Simulation summary

1. Al2O3(0001) (α phase, hydroxylated, terminal OH: 5.1 nm⁻², bridging OH: 5.1 nm⁻²), surface Al atom (bonded to 3 O, and to F of the adsorbate; 1.7 Å below the adsorbate-free surface's top heavy atom) beside reacted HF (split into F (on Al) and H2O (with OH from the slab, with no bond to the surface)), coverage 0.73 per nm²: r²SCAN+rVV10 (remark: other products may be lower) minimum Al–O bond length 1.73 Å, longest Al–O bond length 1.83 Å, aluminum–fluorine bond distance to the adsorbate 1.68 Å